First-principles data

## karrooite (magnesium dititanate) (space group Cmcm, #63), [010], [100] shear strain component = +5.4%
SevenNet-0 (machine-learned potential) results
elastic strain energy: 5.155 meV per atom
shear stress component: 2.617 GPa

## Ga3In3P2Sb4 (space group Cm), +3% biaxial strain in the (001) plane
PET-OMat-S (machine-learned potential) results
elastic strain energy: 15.40 meV per atom
average in-plane normal stress (+ tensile, − compressive): 2.667 GPa

## hexagonal GST (space group P-3m1, #164), [1-100], [0001] shear strain component = +4.5%
rev-vdW-DF2 results
elastic strain energy: 4.976 meV per atom
shear stress component: 0.925 GPa

## WRu4NiAl2 (space group R-3m), -2.4% biaxial strain in the (10-10) plane
DFT (r2SCAN) results
remark: doubtful
elastic strain energy: 24.26 meV per atom